First-principles data

Compound; Symmetry; Functional; Remark; Energy of mixing from PbSnSe3 and SrSnSe3 in the Amm2 structure [meV/atom]
Sr2PbSn3Se9; C2; DFT (r2SCAN); doubtful: it includes the strain energy of another functional's geometry; 0.310